Compound; Space group; Case; Method; Remark; Result
alpha-quartz SiO₂; -; O-site Te (TeO), spin state with total moment 2 μB for defect charge +2 and 1 μB for defect charge +1, metastable form of the defect at charge +2; HISS; "one vibration describes it poorly; such values missed their lab check"; "Huang–Rhys S of the final charge state +2 after a vertical transition at the geometry of charge state +1 44; effective phonon energy at charge +2, +2/+1 configuration coordinate 52 meV; Huang–Rhys S of the final charge state +1 after a vertical transition at the geometry of charge state +2 45; effective phonon energy at charge +1, +2/+1 configuration coordinate 31 meV"
HfO₂; Pca2₁, orthorhombic; Hf vacancy (VHf), spin state with total moment 0 μB for defect charge -2 and 1 μB for defect charge -3, metastable form of the defect at charge -3; HISS; "a lower electronic state was found; one charge is never the lowest (negative U); one vibration describes it poorly; such values missed their lab check"; "Huang–Rhys S of the final charge state -2 after a vertical transition at the geometry of charge state -3 40; effective phonon energy at charge -2, -2/-3 configuration coordinate 92 meV; effective phonon energy at charge -3, -2/-3 configuration coordinate 49 meV"